Calculated properties

Task: estimate the PBE0-D3(BJ)//ωB97X-D3(BJ) result for gaseous AgF2 (name: silver difluoride).
Answer: ionisation energy (vertical) 12.26 eV

Q: What does B2GP-PLYP-D3(BJ)//ωB97X-D3(BJ) give for gaseous [InI3]2 (name: indium triiodide dimer) (remark: not checked against measurements)?
A: The ionisation energy (vertical) is 8.99 eV, the IE_ad (rearranged cation structure) is 8.32 eV and the EA (adiabatic) is 2.65 eV.

Task: estimate the ωB97M-V//ωB97X-D3(BJ) result for gaseous MoH2F (name: fluorodihydridomolybdenum) (remark: not checked against measurements).
Answer: ionisation energy (vertical) 9.09 eV, IE_ad (rearranged cation structure) 8.13 eV, vertical electron affinity (VEA) 0.64 eV, EA (adiabatic) 1.41 eV and anion vertical detachment energy 2.04 eV

Q: What does r2SCAN-D4//ωB97X-D3(BJ) give for gaseous AlH(OtBu) (name: (tert-butoxo)hydridoaluminium) (remark: not checked against measurements)?
A: The ionisation energy (vertical) is 7.48 eV, the IE_ad (rearranged cation structure) is 6.67 eV, the vertical electron affinity (VEA) is 0.59 eV, the EA (adiabatic) is 0.97 eV and the anion vertical detachment energy is 1.34 eV.

Task: estimate the CCSD(T)//ωB97X-D3(BJ) result for gaseous CHCl2I (name: dichloroiodomethane).
Answer: ionisation energy (vertical) 9.85 eV and adiabatic ionisation energy 9.80 eV

Task: estimate the PBE0-D3(BJ)//ωB97X-D3(BJ) result for gaseous MoH4 (name: molybdenum tetrahydride) (remark: not checked against measurements).
Answer: ionisation energy (vertical) 9.46 eV, IE_ad (rearranged cation structure) 7.91 eV, vertical electron affinity (VEA) 0.61 eV, EA (adiabatic) 1.22 eV and anion vertical detachment energy 1.68 eV

Q: What does CCSD(T)//ωB97X-D3(BJ) give for gaseous HfF2(NMe2) (name: (dimethylamido)difluorohafnium) (remark: not checked against measurements)?
A: The ionisation energy (vertical) is 7.01 eV, the adiabatic ionisation energy is 6.83 eV, the vertical electron affinity (VEA) is 0.80 eV, the EA (adiabatic) is 0.86 eV and the anion vertical detachment energy is 0.90 eV.

Task: estimate the B2GP-PLYP-D3(BJ)//ωB97X-D3(BJ) result for gaseous CoF2Cl (name: chlorodifluorocobalt) (remark: not checked against measurements).
Answer: ionisation energy (vertical) 12.33 eV and EA (adiabatic) 4.24 eV

Task: estimate the B2GP-PLYP-D3(BJ)//ωB97X-D3(BJ) result for gaseous MoO2Cl2(SMe2) (name: dichloro(dimethyl sulfide)dioxomolybdenum) (remark: not checked against measurements).
Answer: ionisation energy (vertical) 10.07 eV, IE_ad (rearranged cation structure) 8.86 eV, vertical electron affinity (VEA) 1.39 eV, EA (adiabatic) 2.03 eV and anion vertical detachment energy 2.20 eV

Q: What does CCSD(T)//ωB97X-D3(BJ) give for gaseous THF (name: tetrahydrofuran)?
A: The ionisation energy (vertical) is 9.64 eV and the adiabatic ionisation energy is 9.40 eV.

Q: What does ωB97M-V//ωB97X-D3(BJ) give for gaseous GeH(OMe) (name: hydrido(methoxo)germanium) (remark: not checked against measurements)?
A: The ionisation energy (vertical) is 9.34 eV, the adiabatic ionisation energy is 8.77 eV, the vertical electron affinity (VEA) is 0.35 eV, the EA (adiabatic) is 0.57 eV and the anion vertical detachment energy is 0.71 eV.

Task: estimate the PBE0-D3(BJ)//ωB97X-D3(BJ) result for gaseous BF3(OH2) (name: aquatrifluoroboron) (remark: not checked against measurements).
Answer: ionisation energy (vertical) 13.61 eV, adiabatic ionization energy (AIE) with the cation as a loose complex of fragments 12.00 eV and adiabatic electron affinity (anion is a weakly bound complex of fragments) 0.11 eV